{"compound": "bixbyite Y2O3", "system": "Ge dopant on an Y site next to a N dopant on an O site, charge +1, C1 symmetry, local vibrational mode: the highest of 4", "method": "r2SCAN", "remark": "its lab check passed, but had no case like this", "harmonic ¹⁴N → ¹⁵N isotope shift for the defect N atom [cm⁻¹]": -4.4}
{"compound": "wurtzite GaN", "system": "Fe dopant on a Ga site next to a S dopant on a N site, charge +1, spin 5/2, about C3v symmetry, nucleus: N with 1 Fe at 1.93 Å and 3 Ga at 1.94 to 1.96 Å, 1.93 Å from the atom with the most spin, mean of 3 alike", "method": "DD-PBE0 on HSE06 geometries", "isotropic hyperfine parameter A_iso of ¹⁴N [MHz]": 3.84, "¹⁴N anisotropic hyperfine constant b (A∥ = a + 2b) [MHz]": 0.90, "quadrupolar coupling constant CQ for nitrogen-14 [MHz]": -1.04, "site spin magnetisation (Voronoi-cell integration) [electrons]": 0.192}
{"compound": "an O vacancy near the interface of nitrided SiO2 on the polar faces of 4H-SiC", "system": "2.3 Å into the amorphous SiO2 from interface 1, the Si face, (0001), of 4H-SiC against nitrided SiO2, total charge 0, reaction: among the atoms of Si-Si + HF, a step that breaks Si-Si and F-H and forms Si-H, Si-H and Si-F", "method": "r²SCAN + transition-state theory with a kT/h prefactor", "remark": "one path at one site in one model; a more direct path may be much lower; not checked against measurements", "log10 of the ZPE-corrected forward rate constant in s⁻¹ at 125 °C": -6.2, "log10 of the ZPE-corrected forward rate constant in s⁻¹ at 400 °C": 1.9, "common logarithm of the zero-point-corrected back-reaction rate in s⁻¹ at 125 °C": -4.6, "common logarithm of the zero-point-corrected back-reaction rate in s⁻¹ at 400 °C": 2.8}
{"compound": "aqueous cleavage of the Si-Si bond of SiHF-Si on an edge of a ten-atom cage cut from silicon and capped with H, as on a (100) face (a cluster model of silicon) by acid hydrolysis with H3O⁺", "system": "3 added explicit waters, c(etchant) = 1 mol/L, along the associative path", "method": "PBE0-D3(BJ)/SMD//B3LYP-D4", "remark": "this method missed its lab check; the change with temperature is unreliable; probably too high, as the hydronium must stay beside the bond", "log10(k_Eyring/s⁻¹) per bond at 80 °C with 1 mol/L etchant": -11.2, "log10(k_Eyring/s⁻¹) per bond at 160 °C with 1 mol/L etchant": -8.8}
{"compound": "Re diffusion along the coincidence interface of Rh(111) with Al-terminated α-Al2O3(0001)", "system": "matched at 3:1 surface cells, rotated by 30°, Al2O3 strained by -2.2% and -2.2%", "method": "PBEsol", "remark": "the same calculation in r2SCAN missed its lab check; an idealized interface; not relaxed in its magnetic state; the cell's two interfaces act on each other across the thin layer", "solute segregation energy from the preferred site in bulk rhodium (negative for binding) [eV]": -0.25}
{"compound": "monoclinic HfO2", "system": "Al dopant on a Hf site next to a Ta dopant on a Hf site, charge +1, spin 1/2, about C1 symmetry, nucleus: Al with 6 O at 1.84 to 2.10 Å, part of the defect, 2.08 Å from the atom with the most spin", "method": "DD-PBE0 on HSE06 geometries", "remark": "a lower, rearranged state exists; the sign means little, as η is near 1", "aluminum-27 nuclear quadrupole coupling eQV_zz/h [MHz]": -6.11}
{"compound": "the gas-phase protolysis BCl3 + CH3CH2OH → BCl2OCH2CH3 + HCl", "method": "transition-state theory with Eckart tunneling on PBE0-D3(BJ)//ωB97X-D3(BJ)", "remark": "the same calculation in ωB97M-V missed its lab check on rates", "log10 k_HPL at 100 °C (k in cm³/molecule/s)": -16.0, "log10 k_HPL at 200 °C (k in cm³/molecule/s)": -15.7, "log10 k_HPL at 300 °C (k in cm³/molecule/s)": -15.4, "log10 k_HPL at 400 °C (k in cm³/molecule/s)": -15.2}
{"compound": "TiN(111), with a full layer of O in the places of the next N, and H on one O in three", "system": "reaction O-H* + WF6 → O-WF5* + HF (first ligand exchange), 0.93 nm² supercell", "method": "r²SCAN+rVV10", "remark": "not checked against measurements", "binding energy before reaction (negative if bound) [eV]": -0.97, "overall reaction energy, from separated reactants to separated products [eV]": -0.19, "energy of reaction from isolated reactants to adsorbed products, before any product desorbs [eV]": -0.67, "desorption energy of the gas-phase product [eV]": 0.48}
{"compound": "HfSiO4", "space_group": "I41/amd", "system": "F on O's site next to a vacancy of O, charge 0, spin 1/2, about Cs symmetry, nucleus: Hf with 1 F at 2.06 Å and 7 O at 2.07 to 2.29 Å, 4.36 Å from the atom with the most spin", "method": "PBEsol on HSE06 geometries", "remark": "this charge is never the stable one", "site spin magnetisation (Voronoi-cell integration) [electrons]": 0.007}
{"compound": "amorphous In-Ga-Zn oxide (In:Ga:Zn = 5:1:6)", "system": "O atom (bonded to 1 In and 3 Zn; to 2 In and 2 Zn without the defect; 2.36 Å from the defect) at an O vacancy holding one H (charge -1; as H on metal; the missing O was bonded to 4 Zn; nearest metals Zn at 1.8 Å, Zn at 1.9 Å, Zn at 2.1 Å, Zn at 2.1 Å and Ga at 3.5 Å)", "method": "r2SCAN", "remark": "such values missed their lab check; a learned potential made the glass; it may ionize in a larger cell; metals trap two of the electrons, and in HSE06 such forms are almost never as stable as charge +1", "electric quadrupole coupling constant C_Q of the O-17 nucleus [MHz]": 1.05, "ηQ": 0.62}
{"compound": "a free-standing (111) film of 6 cation layers cut from polar orthorhombic (Pca21) ZrO2", "system": "polar axis c, with 1 × (OH⁻ added on the positive face and H⁺ added on the negative face), doped with 1 Si for Zr per 46 Å² cell, dopants in the outermost cation layer at the polarization's negative face", "method": "LDA on r²SCAN+rVV10 geometries", "remark": "the same calculation in r2SCAN+rVV10 missed its lab check; includes a lasting rearrangement of the host", "segregation energy relative to the film center (negative = favorable) [eV per Si]": -1.465}
{"compound": "amorphous Si3N4 with 4.3 × 10¹⁴ F/cm² and 4.3 × 10¹⁴ NH/cm²", "system": "etch step ClF3(g) → ClF2 (on a further N) + F (on the site's own Si), with none of the surface's bonds parted (the first reaction of ClF3 near the Si-N back bond of (*N)SiF3; once the site has reacted with 2 HF), initial Si coordination: F at 1.57, F at 1.58, F at 1.58, N at 1.67 Å, lateral cell area 1.16 nm²", "method": "HSE06-D3(BJ)//r²SCAN+rVV10", "remark": "r2SCAN+rVV10 missed its lab check on barriers; another bond may react more easily; its edge-sharing tetrahedra may be unusually reactive; one patch of a glass that a learned potential made; one site of one small amorphous model; the product is barely a minimum; the surface is metastable, as it has a lower form", "backward barrier [eV]": 0.07}
{"compound": "alpha-quartz SiO2", "space_group": "P3221", "system": "Zr on Si's site next to interstitial K, charge +1", "method": "r2SCAN", "remark": "such values missed their lab check", "O 1s XPS binding energy shift from the pristine host (initial-state approximation, one atom 4.0 Å away from the defect center) [eV]": 1.05, "O 1s XPS binding energy shift from the pristine host (initial-state approximation, one atom 4.1 Å away from the defect center) [eV]": 1.08, "Si 2p XPS binding energy shift from the pristine host (initial-state approximation, one atom 4.1 Å away from the defect center) [eV]": 1.03, "Si 2p XPS binding energy shift from the pristine host (initial-state approximation, one atom 4.2 Å away from the defect center) [eV]": 0.72}
{"compound": "clean Si(001)-(2×1) surface", "system": "band of the Ge-N stretch of NH2 bonded to Ge (mixed with the wag of NH2 bonded to Ge; one mode per cell) at the reacting site after the step NH3(g) → NH2* + H* (at neighbouring atoms of two dimers in one row (bare Ge and bare Ge)), 2.4 nm² surface cell", "method": "rev-vdW-DF2", "remark": "not checked against measurements; the product may have lower forms", "infrared intensity per cell for polarization perpendicular to the surface [km/mol]": 41}
{"compound": "isolated slab of 6 cation layers cleaved from bulk rutile GeO2 (P42/mnm) along the (101) plane", "system": "both faces substituted, each with 2 × (NH instead of O) per 46 Å², 2×1 cell", "method": "r²SCAN+rVV10", "remark": "not checked against measurements", "expansion (+) or contraction (−) of the 1–2 cation layer spacing relative to bulk (numbering starts at the outermost layer, both faces averaged) [%]": 4.2, "expansion (+) or contraction (−) of the 2–3 cation layer spacing relative to bulk (numbering starts at the outermost layer, both faces averaged) [%]": 0.4, "expansion (+) or contraction (−) of the 3–4 cation layer spacing relative to bulk (numbering starts at the outermost layer, both faces averaged) [%]": 0.0}
{"compound": "hydroxylated monoclinic ZrO2(001), with 7.5 bridging OH per nm², after adsorbing 3.7 HCl per nm²", "system": "1.07 nm² cell", "method": "r²SCAN+rVV10", "avg. Bader partial charge, added H on 1 O [e]": 0.63, "mean H-O bond length for added H bonded to 1 O [Å]": 0.967}
{"compound": "amorphous In-Ga-Zn-O (In:Ga:Zn = 1:4:1)", "system": "Ga atom (bonded to 4 O at 1.82 to 1.89 Å) (the lower in coupling of 2 such), quenched sample no. 3, free of defects", "method": "r2SCAN", "remark": "such values missed their lab check; a learned potential made the glass", "⁷¹Ga QCC (C_Q) [MHz]": -17.6, "ηQ": 0.77}
{"compound": "aqueous-phase hydrolysis of the Ta-O linkage by water in the TaO(OH)2-OTaO(OH)2 cluster representing Ta2O5", "system": "1 extra explicit H2O, pure water with no added etchant, hydrolytic mechanism", "method": "r²SCAN-D4/SMD//B3LYP-D4", "remark": "this method missed its lab check; the change with temperature is unreliable; rough, as its top isn't a saddle; the metal has fewer neighbors than in many solids, so may react far more easily than its film; the metal may hold too few waters; ωB97M-V's barriers on metals are below measured ones; forms with a further bridge, which can be much lower, were left out", "log10 of the pseudo-first-order Eyring rate constant per bond in s⁻¹ at 80 °C in pure water": 4.6, "log10 of the pseudo-first-order Eyring rate constant per bond in s⁻¹ at 160 °C in pure water": 6.0}
{"compound": "reaction Cu(vtms)* → Cu* + vtms* on Al/Cu-terminated θ-CuAl2(101)", "system": "vtms: vinyltrimethylsilane, SiC5H12", "method": "rev-vdW-DF2", "remark": "this method puts whole depositions too far uphill", "ΔrE for separately adsorbed species [eV]": -0.04}
{"compound": "clean h-La2O3(0001) surface", "system": "ordered monolayer of the phosphonic acid C8H19O3P (R-PO(OH)2 → RPO3H* + H*, R = octyl, H* on a surface anion), molecular coverage 2.99 nm⁻², 2 per periodic cell", "method": "BEEF-vdW on rev-vdW-DF2 geometries", "remark": "this kind of calculation missed its lab check; such changes were mostly too negative; protons moved, so the layer isn't quite the equation's product; includes a rearrangement of the surface", "ΔWF upon coating (vacuum-level offset, band bending not included) [eV]": -0.32}
{"compound": "polar orthorhombic (Pca21) Hf0.75Zr0.25O2 with La on 6.25% of the cation sites and compensating vacancies on 1.56% of the O sites", "system": "stress-free, one quasi-random Hf23Zr7La2O63 cell, uniform polarization reversal with the polar and spacer layers swapping roles", "method": "LDA", "remark": "the same calculation in r2SCAN+rVV10 missed its lab check; real films switch at far lower fields", "theoretical intrinsic coercivity from the steepest slope of the polarization-reversal path, forward [MV/cm]": 11.8, "intrinsic switching field from the maximum slope of the energy path, backward [MV/cm]": 5.3}
{"compound": "SiH2Cl2 adsorbate on the Si termination of Mo3Si(110) with an existing CO adlayer (3.0 CO nm⁻²)", "system": "supercell area of 1.35 nm²", "method": "RPBE//rev-vdW-DF2", "remark": "the same calculation in rev-vdW-DF2 missed its lab check on clean surfaces; an adsorbed state may be short-lived; it may split as it lands", "E_ads (negative if bound) [eV]": -0.64, "change in adsorption energy relative to the clean surface (positive = weaker binding) [eV]": 0.13}
{"compound": "Al3Sc", "space_group": "Pm-3m, #221", "system": "randomly distributed substitutional Cl on Al sites, Al-site fraction 4%, overall site fraction 2.9/100", "method": "PBEsol", "root mean square deviation (RMSD) of atomic positions from the lattice sites [Å]": 0.10, "largest principal strain against the perfect crystal at equal volume, in any cell, uncertain by up to 2 points [%]": 0.4}
{"compound": "InGaZnO4", "space_group": "P2/m, #10", "system": "Ga antisite on the Zn site next to a Li dopant on a Zn site, Ga and Zn ordered in rows, charge +1, spin 1/2, about C1 symmetry, nucleus: O with 1 Ga at 1.92 Å, 1 Li at 2.01 Å and 1 Zn at 2.04 Å, with the most spin", "method": "DD-PBE0 on HSE06 geometries", "¹⁷O isotropic hyperfine coupling constant [MHz]": -49.5, "anisotropic ¹⁷O hyperfine coupling constant b (A∥ = a + 2b) [MHz]": -127, "quadrupolar coupling constant χ of oxygen-17 [MHz]": -13.8, "site spin magnetisation (Voronoi-cell integration) [electrons]": 0.843}